DFT results

hybrid DFT (HSE06) run on Al₄RhRu₃ [Cmmm] finished: near-Fermi-level density of states (DOS, window half-width ≈ 0.2 eV) = 0.338 states/eV per atom
vdW-DF-C09 run on SnNiN₂ [I-42d] finished: near-Fermi-level density of states (DOS, window half-width ≈ 0.2 eV) = 0.590 states/eV per atom
HISS run on Cu₂AuBa [R-3m] finished: near-Fermi-level density of states (DOS, window half-width ≈ 0.2 eV) = 0.371 states/eV per atom, ⟨vF⟩ = 6.835 10⁵ m/s
DFT (PBEsol) run on Al₃MnNi₂Y₃ [P-62m] finished: near-Fermi-level density of states (DOS, window half-width ≈ 0.2 eV) = 0.739 states/eV per atom, spin polarization near the Fermi level = 12.88 %, maximum local spin moment = 2.562 Bohr magnetons
DFT (r2SCAN) run on La₅As₄Bi [I4/mmm], ε = -3% along [110], all other strain components zero finished: near-Fermi-level density of states (DOS, window half-width ≈ 0.2 eV) = 0.058 states/eV per atom, E(ε) − E(0) = 14.73 meV atom⁻¹, σ_uniaxial (tensile > 0) = -5.354 GPa
PBEsol+SOC run on CaReSb2 [P4/nmm] finished: near-Fermi-level density of states (DOS, window half-width ≈ 0.2 eV) = 0.654 states/eV per atom
HSE03 run on Co₂B₃ [P6₃/mmc] finished: near-Fermi-level density of states (DOS, window half-width ≈ 0.2 eV) = 0.374 states/eV per atom, stiffness matrix element C11 = 293.8 GPa, stiffness matrix element C12 = 293.4 GPa, stiffness matrix element C13 = 215.8 GPa, stiffness matrix element C33 = 643.6 GPa, stiffness matrix element C44 = 207.1 GPa
mBEEF run on ZnCuPdLa [R3m] finished: near-Fermi-level density of states (DOS, window half-width ≈ 0.2 eV) = 0.569 states/eV per atom, ⟨vF⟩ = 5.224 10⁵ m/s
r2SCAN+rVV10 run on AlTi₂C MAX phase [P6₃/mmc] finished: near-Fermi-level density of states (DOS, window half-width ≈ 0.2 eV) = 0.323 states/eV per atom
DFT (LDA) run on Pd₃PtMg₂ [Cmmm], +2.25% biaxial strain parallel to (001), zero out-of-plane strain finished: near-Fermi-level density of states (DOS, window half-width ≈ 0.2 eV) = 0.461 states/eV per atom
LAK run on Al₃Zr₂Hf₂ [P6/mmm], under biaxial strain of +1% in the (0001) plane finished: near-Fermi-level density of states (DOS, window half-width ≈ 0.2 eV) = 0.409 states/eV per atom
DFT (PBEsol) run on SmKSe₂ [R-3m], ε = +2% along [11-20], all other strain components zero finished: near-Fermi-level density of states (DOS, window half-width ≈ 0.2 eV) = 2.271 states/eV per atom, ⟨vF⟩ = 0.501 10⁵ m/s, spin polarization near the Fermi level = 99.97 %, maximum local spin moment = 5.210 Bohr magnetons, E(ε) − E(0) = 1.851 meV atom⁻¹, σ_uniaxial (tensile > 0) = 1.136 GPa
DFT (PBEsol) run on BiSnInCu₃ [R3], in the unit cell of Au₃InSnBi (remark: doubtful) finished: near-Fermi-level density of states (DOS, window half-width ≈ 0.2 eV) = 0.439 states/eV per atom
SCAN run on LaFeSi3 [I4mm], -1.5% uniaxial strain along [110] finished: near-Fermi-level density of states (DOS, window half-width ≈ 0.2 eV) = 0.432 states/eV per atom
r2SCAN+rVV10 run on B19 PtMo finished: near-Fermi-level density of states (DOS, window half-width ≈ 0.2 eV) = 0.660 states/eV per atom, ⟨vF⟩ = 3.996 10⁵ m/s
DFT (r2SCAN) run on CoCuAl3 [I4mm] finished: near-Fermi-level density of states (DOS, window half-width ≈ 0.2 eV) = 0.541 states/eV per atom